Calculated properties

monoclinic Ca₂CoIrO₆ in P2₁/c was studied in r²SCAN+U, where its bulk modulus equals 151 GPa. monoclinic La₃SnTe₂ in C2/c was studied in r²SCAN+rVV10, where its bulk modulus equals 56 GPa. Within r2SCAN, orthorhombic V₆CrCo in Cmmm is found to have a bulk modulus of 199 GPa. Within r2SCAN, orthorhombic Y₃Pd₄As₄ in Immm is found to have a bulk modulus of 116 GPa.